Computed values

LAK gives Sn2Si4C5Ge (Cm) a density of states within about 0.4 eV of the Fermi level of 0.037 states/eV per atom.